r2SCAN meta-GGA gives orthorhombic SrPbHf2S4O2 [Imm2, #44] (remark: doubtful: the cell and its end members may not have kept one structure) an energy of mixing from SrPbHf2O6 and SrPbHf2S6 in the Imm2 structure of 4.045 meV/atom.